First-principles data

According to transition-state theory on optB88-vdW//r2SCAN+rVV10, the reaction OH* + CF3C2H4SH → C3H4F3S* + H2O on methylated amorphous SiO<sub>2</sub> as a model for SiOCH, with 2.8 Si–CH<sub>3</sub> nm⁻² and 1.4 OH nm⁻² (1.45 nm² periodic slab, gas held at 10 Pa) (remark: not checked against measurements; one patch of a glass that a learned potential made; the slab may have a lower form) has a Arrhenius activation energy of desorption of the gaseous product (250 °C) of 0.28 eV and a log10 of the rate constant of desorption of the gaseous product in s⁻¹ (250 °C) of 11.7.
According to transition-state theory on r2SCAN+rVV10, the reaction N-H* + HfCp(OMe)3 → N-Hf(C5H5)(OMe)2* + MeOH (HfCp(OMe)3 = (cyclopentadienyl)trimethoxohafnium) on amorphous Si<sub>3</sub>N<sub>4</sub> with 4.3×10¹⁴ cm⁻² NH<sub>2</sub> and 4.3×10¹⁴ cm⁻² NH (1.16 nm² periodic slab, gas held at 10 Pa) (remark: not checked against measurements; its edge-sharing tetrahedra may be unusually reactive; one patch of a glass that a learned potential made; the slab has a lower form) has a Arrhenius activation energy of desorption of the gaseous product (250 °C) of 0.44 eV, a log10 of the prefactor of desorption of the gaseous product in s⁻¹ (250 °C) of 17.1 and a log10 of the rate constant of desorption of the gaseous product in s⁻¹ (250 °C) of 12.9.
At the transition-state theory on ωB97M-V//r2SCAN+rVV10 level, the reaction C4H7O2* + H* → nPrCOOH at a full inhibitor layer of butanoic acid (bound by nPrCOOH + OH* → C4H7O2* + H2O; 4.5 per nm²) on amorphous Al2O3 with 7.2 OH per nm² (1.11 nm² cell) (remark: r2SCAN+rVV10 missed its lab check on layers' densities and losses; one patch of a glass that a learned potential made; other bonds change too; the slab has a lower form) shows a Arrhenius activation energy of desorption of the gaseous product (250 °C) of 1.35 eV and a log10 of the rate constant of desorption of the gaseous product in s⁻¹ (250 °C) of 5.9.
According to transition-state theory on rev-vdW-DF2//r2SCAN+rVV10, the reaction Ru(tmm)(CO)3 → Ru(tmm)(CO)2* + CO (Ru(tmm)(CO)3 = tricarbonyl(trimethylenemethane)ruthenium) at a full inhibitor layer of bis(dimethylamino)dimethylsilane (bound by SiMe2(NMe2)2 + H* → SiC4H12N* + C2H7N; 1.7 per nm²), less one molecule per cell, on a-HfO<sub>2</sub> (6.7 OH/nm²) (1.19 nm² periodic slab, gas held at 10 Pa) (remark: not checked against measurements; one patch of a glass that a learned potential made; with estimated vibrations) has a Arrhenius activation energy of desorption of the gaseous product (250 °C) of 0.40 eV and a log10 of the rate constant of desorption of the gaseous product in s⁻¹ (250 °C) of 10.1.
At the transition-state theory on r2SCAN+rVV10 level, the reaction Ru(C6H6)(chd) → C12H13Ru* + H* (by C-H scission, and then H2O leaves to the gas, taking the surface's OH with it; Ru(C6H6)(chd) = (benzene)(1,3-cyclohexadiene)ruthenium) on Cu2O(100) with 5.6 bridging OH per nm² (a model of copper's native oxide) (1.43 nm² cell, gas at 10 Pa) (remark: not checked against measurements) shows a Arrhenius activation energy of desorption of the gaseous product (250 °C) of 0.61 eV, a log10 of the prefactor of desorption of the gaseous product in s⁻¹ (250 °C) of 15.6 and a log10 of the rate constant of desorption of the gaseous product in s⁻¹ (250 °C) of 9.7.